formula & case & theory & remark & XPS chemical shift of Zr 3d5/2 from the substrate component [eV] \\
\hline
ZrO$_{2}$($\bar{1}$11) (monoclinic, hydroxylated, bridging OH at 4.5 nm⁻²) & surface Zr atom (bonded to 7 O, and to O of the adsorbate; 1.7 Å below the adsorbate-free surface's top heavy atom) beside intact adsorbed Si(nPr)(OMe)3, θ = 0.75 nm⁻² & PBEsol ΔSCF on r2SCAN+rVV10 geometries & its lab check passed, but had no case like this; a bond of the surface opens; less sure for a transition metal in a compound & 0.30 \\